First-principles data

| crystal | space group | system | method | remark | result |
|---|---|---|---|---|---|
| Cu (copper) | #225 | Zn_Cu–Cl_Cu defect pair, 108-site supercell, 3.60 Å apart, on lattice sites 3.57 Å apart, sharing 4 host neighbours | r²SCAN | - | minimum Cl-Cu distance 2.61 Å; offset Δr(Cl) from the lattice site 0.01 Å |
| N(CH3)2 elimination from Al(N(CH3)2)3* to Al(N(CH3)2)2* + N(CH3)2* on Al/Sc-terminated Al3Sc(111) with an I precoverage of 5.4 per nm² | - | 2.03 nm² cell | harmonic transition-state theory on optB88-vdW//rev-vdW-DF2 | the same calculation in rev-vdW-DF2 missed its lab check on clean surfaces' barriers; the surface itself rearranges; may be too fast, as any rise to the separated fragments isn't counted | decadic logarithm of the forward rate coefficient in s⁻¹ at 200 °C 4.5; decadic logarithm of the forward rate coefficient in s⁻¹ at 300 °C 6.3; decadic logarithm of the forward rate coefficient in s⁻¹ at 400 °C 7.6 |
| gaseous ScCl3(NMe3) | - | name: trichloro(trimethylamine)scandium | binary-encounter-Bethe (BEB) theory on Hartree-Fock orbitals with an ωB97M-V threshold | not checked against measurements | σ_max (total electron-impact ionization) 21.8 Å²; electron ionization (EI) cross-section peak energy 75 eV |
| amorphous InGaZnO4 with 6.9 OH per nm² | - | band of the umbrella of CH3 bonded to C (mixed with the wag of CH2 bonded to C and N; 2 modes per cell) at the reacting site before the step O-H* + O-SiH2(NEt2)* → (O)2SiH2* + HNEt2 (earlier: SiH2(NEt2)2 binds at O-H and loses NEt2 as HNEt2), 1.2 nm² cell | r2SCAN+rVV10 | one small patch, and a learned potential made the glass | band composition (share of the assigned motion) 79 % |
| amorphous In-Ga-Zn oxide (In:Ga:Zn = 2:3:1) | - | O atom (bonded to 2 In and 1 Ga at 1.82 to 2.17 Å), defect-free, quenched sample 3 | r2SCAN with semicore states | such values missed their lab check; a learned potential made the glass | C_Q (e²qQ/h) of ¹⁷O 4.54 MHz |
| zinc blende gallium arsenide | #216 | gallium-site zinc neighboring a gallium-on-arsenic antisite, in its lowest form at each charge | HSE | - | thermodynamic transition level ε(0/-1) relative to the valence band maximum at a hydrostatic volumetric strain of -1.5% 0.333 eV; thermodynamic transition level ε(0/-1) relative to the valence band maximum at a hydrostatic volumetric strain of +1.5% 0.341 eV; E_v-referenced 0/-1 charge-state transition energy at -2% biaxial strain in the (001) plane, most favourable orientation 0.311 eV; E_v-referenced 0/-1 charge-state transition energy at +2% biaxial strain in the (001) plane, most favourable orientation 0.240 eV; thermodynamic transition level (0/-1) relative to the valence band maximum, uniaxial stress along [110] giving -1% strain, energetically preferred orientation 0.276 eV; thermodynamic transition level (0/-1) relative to the valence band maximum, uniaxial stress along [110] giving +1% strain, energetically preferred orientation 0.327 eV |
| monoclinic HfO2(001) hydroxylated to 7.6 bridged OH groups/nm² | - | Cl atom (in Cl2Hf; bonded to Hf) of the adsorbed product of the step O-H* + O-HfCl3* → (O)2HfCl2* + HCl (earlier: HfCl4 binds at O-H and loses Cl as HCl), coverage 0.95 per nm² | r2SCAN on r2SCAN+rVV10 geometries | the product may have lower forms | ground-state Bader charge of Cl -0.66 e; Bader charge of Cl with the core hole (hole charge included) 0.10 e; adsorbate's uptake of Bader electrons in response to core ionisation (overstates the charge transfer) 0.26 |
| acid hydrolysis of the Si–O bond in the SiO2 cluster model Si(OSiH3)(OH)2-OSiH3 by aqueous H3O⁺ | - | no further explicit waters, etchant at 1 mol/L, associative path | DLPNO-CCSD(T)/CBS//B3LYP-D4 plus ωB97M-V/SMD solvation | this method missed its lab check; with so few waters the barrier may be far off | ΔG‡(25 °C, largest rise from reactants or any earlier minimum) 78.4 kJ/mol; log₁₀(k_TST/s⁻¹) per bond (25 °C, [etchant] = 1 M) -0.9 |
| rutile germania | - | germanium-site cadmium, charge -1, spin 1/2, about D2h symmetry, nucleus: O with 2 Ge at 1.79 Å and 1 Cd at 2.11 Å, 2.11 Å from the atom with the most spin, mean of 2 alike | PBEsol on HSE06 geometries | - | a_iso(¹⁷O) 4.46 MHz; uniaxial hyperfine constant b of the oxygen-17 nucleus (A∥ = a + 2b) 0.02 MHz; atomic spin population (Voronoi partitioning) -0.003 electrons |
| amorphous phase of In-Ga-Zn-O with 3:2:1 cation stoichiometry | - | O atom (bonded to 3 In and 1 Ga; 3.64 Å from the defect) at an O vacancy (charge +2; the missing O was bonded to 3 In and 1 Ga; nearest metals In at 2.3 Å, In at 2.4 Å, Ga at 2.4 Å, In at 2.5 Å and Ga at 3.7 Å) | HSE06 on r2SCAN geometries | such values missed their lab check; a learned potential made the glass | C_Q (e²qQ/h) of ¹⁷O 4.37 MHz |
| gas-phase dissociative electron attachment e⁻ + SbH2(OtBu) → SbH2 + OtBu⁻ | - | - | CCSD(T)//ωB97X-D3(BJ) | not checked against measurements | E_th (thermochemical, 0 K) 0.93 eV |
| amorphous phase of In-Ga-Zn-O with 1:4:1 cation stoichiometry | - | O atom (neighbours Ga at 1.88 Å (which has 4 O), Ga at 1.95 Å (5 O), Ga at 1.95 Å (4 O); 3.85 Å from the defect) at an O vacancy (charge 0; the missing O was bonded to 2 Ga and 1 Zn; nearest metals Ga at 1.5 Å, Ga at 1.6 Å, Zn at 2.7 Å, Ga at 3.0 Å and Ga at 3.5 Å), 1 eV broadening, energy scale calibrated to ZnO's measured peak | LAK with a full core hole on r2SCAN geometries | not checked against measurements; a learned potential made the glass | maximum cross-section σ_max of the 1st of 2 O K-edge absorption peaks 1.42 Mb; maximum cross-section σ_max of O K-edge absorption peak 2 of 2 1.10 Mb |
| alpha-aluminum oxide | #167 | oxygen divacancy, net spin 0 μB at charge 0 and 1 μB at charge -1 | r²SCAN | such values missed their lab check | luminescence band width at 0 K for capture of a hole by the defect with charge -1 0.64 eV |
| beta-gallium(III) oxide | #12 | gallium-site titanium neighboring gallium-site calcium, in its lowest form at each charge | HSEsol | not checked against measurements | defect relaxation volume in charge state +1 at E_F = E_VBM 11.1 Å3; trace of the relaxation volume tensor for q = +1, E_F at the CBM 18.2 Å3 |
| amorphous indium zinc oxide with an atomic In:Zn ratio of 1:2 | - | O atom (bonded to 1 In and 3 Zn; 2.81 Å from the defect) at interstitial H (charge +1; as a hydroxyl; nearest metals Zn at 2.4 Å, Zn at 2.5 Å, Zn at 2.6 Å, In at 2.7 Å and Zn at 3.0 Å) | LAK on r2SCAN geometries | such values missed their lab check; a learned potential made the glass | C_Q (e²qQ/h) of ¹⁷O 1.94 MHz |
| wurtzite ZnO (10-10) slab model (space group P63mc, 6 cation layers, no substrate) | - | 2×1 cell, bare, doped with 1 Ga for Zn and 1 N for O per 34 Å² cell, dopants in the outermost cation layer | PBEsol on r2SCAN+rVV10 geometries | not checked against measurements | solution energy (taking up β-Ga2O3 and NH3 and giving off wurtzite ZnO and H2O) 0.526 eV per Ga; vacuum-level step change ΔΔE_vac (doped minus undoped, dopant side minus opposite side) -0.30 eV |